formula & symmetry & case & method & remark & result \\
\hline
gas-phase ligand-exchange reaction AlH(CH₃)₂ + SiF₄ → AlH(CH₃)F + SiF₃CH₃ & - & - & ωB97X-D3(BJ) & - & molar reaction entropy Δ_rS at T = 298 K and p = 1 bar 7.1 J/(mol K); zero-point energy correction to the reaction enthalpy 3.2 kJ mol⁻¹ \\
t-Hf₀.₅Zr₀.₅O₂ (P42/nmc) with 1.56% C on the anion sites and 1.56% compensating O vacancies (per O site) & - & no applied stress, one SQS realization with cell contents Hf₁₆Zr₁₆CO₆₂ & r2SCAN+rVV10 & - & effective coordination number of carbon 4.0; average bond distance of C to its bonded neighbors 2.159 angstrom \\
amorphous In-Ga-Zn oxide (In:Ga:Zn = 2:3:1) & - & O atom (bonded to 2 Ga and 2 Zn; 3.40 Å from the defect) at an O vacancy (charge +2; the missing O was bonded to 2 In and 2 Zn; nearest metals In at 1.8 Å, Zn at 2.0 Å, Zn at 2.3 Å, In at 3.0 Å and Ga at 3.3 Å) & HSE06 on r2SCAN geometries & such values missed their lab check; a learned potential made the glass & ¹⁷O quadrupole coupling constant (C_Q) 3.07 MHz \\
AsH₃ adsorbed on Si(110)-(1×1)-H with monolayer H termination of the top Si atoms & - & undissociated, 0.80 molecules/nm² & r2SCAN+rVV10 & not checked against measurements & adsorbate binding energy E_b (more negative = stronger binding) -0.14 eV \\
low-density SiO₂ glass & - & reaction Si-O + HCl → Si-Cl + H-O of one molecule with one Si-O bond, at a typical Si–O–Si linkage of 123°, breaking bond 1.62 Å, target Si bonded to 4 O, leaving O to 2 Si & PBE0-D3(BJ) on r2SCAN+rVV10 geometries & barely checked against measurements; the glass is a bond-switching model; probably about 0.2 eV too low, to judge by coupled cluster on molecules & energy of the transition state with respect to the separated reactants (free molecule and glass) 1.88 eV; activation energy E_a from the lowest-energy pre-reaction state at the bond 2.24 eV \\
amorphous Ga2O3 & - & Ga atom (bonded to 5 O at 1.87 to 2.06 Å), defect-free, quenched sample 7 & r2SCAN with semicore states & such values missed their lab check; a learned potential made the glass & C_Q (e²qQ/h) of ⁷¹Ga -21.3 MHz \\
VAl₃ intermetallic & #139 & D0₂₂, (010)[100] shear, other stress components relaxed & DFT-r2SCAN & - & strain perpendicular to the slip plane at a shear strain of 1.4% 0.0 %; strain perpendicular to the slip plane at a shear strain of 3.5% 0.2 %; strain perpendicular to the slip plane at a shear strain of 7% 0.7 %; strain perpendicular to the slip plane at a shear strain of 10.5% 1.6 %; strain perpendicular to the slip plane at a shear strain of 14% 2.8 %; strain perpendicular to the slip plane at a shear strain of 17.5% 4.3 % \\
the reaction CH3OH* → CH2OH* + H* on Ir(211) precovered with 1.6 (EtCp) per nm² & - & 1.82 nm² cell & r2SCAN+rVV10//rev-vdW-DF2 & the same calculation in rev-vdW-DF2 missed its lab check on clean surfaces' barriers; the barrier may be too high, as the path starts above the reactants' lowest state & activation energy from the adsorbed reactant 0.47 eV; E_a,rev (from separately adsorbed products) 1.32 eV \\